DFT results

r2SCAN+rVV10 predicts that Sc4CoAu2Ga [R-3m, no. 166] has an energy of formation of -0.63 eV/atom.
r2SCAN+D3(BJ) predicts that InGa7Se7S [P3m1, no. 156] (+1% biaxial strain in the (0001) plane) has a volume of 25.0 Å³/atom.